First-principles data

[r²SCAN+rVV10] clean tungsten (110) surface, inhibitor layer of N,N-dimethylaniline (bound by PhNMe2 → C8H10N* + ½ H2), 1.48 nm² cell (remark: this method missed its lab check on layers' densities and losses): reaction energy per additional molecule on increasing the coverage from 0 to 0.7 nm⁻² = -3.49 eV, reaction energy per additional molecule on increasing the coverage from 0.7 to 1.3 nm⁻² = -3.32 eV, reaction energy per additional molecule on increasing the coverage from 1.3 to 2 nm⁻² = -2.62 eV
[r²SCAN+rVV10 on rev-vdW-DF2 geometries] bare Cu(111) substrate, ordered monolayer of the phosphonic acid C8H19O3P (R-PO(OH)2 → RPO3* + H2, R = octyl) (remark: not checked against measurements; a small difference, which magnifies errors): reaction energy per additional molecule as coverage goes from 3.64 to 4.55 nm⁻² (negative if favourable) = -2.9 eV